* ZnCu₃Mg₂ (R-3m), pair: Cu Zn: PET-MAD, in a cluster expansion on structures that the potential relaxed and DFT didn't disordering temperature by a learned potential's cluster expansion 190 K, temperature of full disorder by a learned potential's cluster expansion 200 K, share of antisites at 1000 K by a learned potential's cluster expansion 75 %, ordering energy by a learned potential's cluster expansion 11 meV per atom
* TiZr₂B₆ (P6/mmm), pair: Ti Zr: PET-MAD, in a cluster expansion on structures that the potential relaxed and DFT didn't (remark: for two elements that lie mostly apart) disordering temperature by a learned potential's cluster expansion 1160 K, temperature of full disorder by a learned potential's cluster expansion 1200 K